Calculated properties

At the SG4 level, FeNi₃P₂ (C2/c) shows a mean density of states in a window of roughly ±0.4 eV centred on EF of 0.480 states/eV per atom.
According to DFT-r2SCAN, a neutral Nb-on-Sn antisite (site 1 of 2) in a sheet of NbSn3S8 (36-atom cell, from the pure elements) has a formation energy E_f of -2.1 eV.
According to DFT-PBEsol, Ga₄Ir₃Pt (P4/mmm) has a B0 of 228 GPa.
According to PBEsol+DMFT, the neutral aluminum vacancy (site 1 of 4) in Al₇Ti₃ (P1̄) (periodic cell with 30 atoms) has a largest long-lived d-shell local moment in the paramagnetic state of 0.161 μ_B and a maximum short-time (τ = 0) d-shell moment of 1.662 μ_B.
According to mTASK, the (001) surface of MgGa12 (Im-3) (11.6 Å film) has an electron work function of 3.9 eV.
At the DFT-r2SCAN level, LuPPt(112̄0) surface (P6̄m2) (10.1-Å-thick slab) shows a mean density of states in a window of roughly ±0.2 eV centred on EF of 0.306 states/eV per atom.
According to SCAN, Mg2HfGeO6 (R3) has a cell volume per atom of 10 Å3/atom.
According to DFT-HSE06, a cobalt atom occupying a platinum lattice site in Ge₂LaMgPt (I4̄m2) (1/5 substitution) has a mean density of states in a window of roughly ±0.4 eV centred on EF of 0.234 states/eV per atom.
According to DFT-HSE06, Br₃Cs (R3̄m) has a calculated widest DOS gap near the Fermi level EF of 3.368 eV and a calculated E_gap (HOMO-LUMO) of 3.368 eV.
At the DFT-PBEsol level, AgF₆Te(001) surface (Fm3̄m) (8.6-Å-thick slab) shows an E_surf of 0.1 J/m^2.
According to DFT-HSE06, a neutral Li interstitial in Pb3SnSe4 (I4/mmm) (32-atom cell, from the pure elements) has a formation energy E_f of -0.4 eV.
According to DFT-r2SCAN, Co₅GeSi₄ (P4/m) has an enthalpy of formation of -0.2 eV/atom.
According to DFT-HSE06, CuIr₂Sc₃(100) surface (Cmmm) (9.1-Å-thick slab) has an electron work function of 3.7 eV.
According to DFT-r2SCAN, Mn substituting for Si in Ru2Si (Pnma) (1 in 8) has an a of 5.239 Å, a lattice parameter b of 3.995 Å, a lattice parameter c of 7.450 Å, an average distance from the dopant site to its 10 nearest neighbors of 2.540 Å and a change in average atomic volume of -0.265 %.
At the vdW-DF3-opt1 level, Ca₄F₂O₃(110) surface (C2/m) (12.6-Å-thick slab) shows a VBM depth below vacuum of 4.3 eV.
At the DFT-r2SCAN level, AgCu₄(110) surface (I4/mmm) (3.8-Å-thick slab) shows an avg. NN distance rNN of 2.454 Å, a separation of the film's two opposite outermost atomic planes of 2.134 Å and a shortest interatomic distance d_min of 2.393 Å.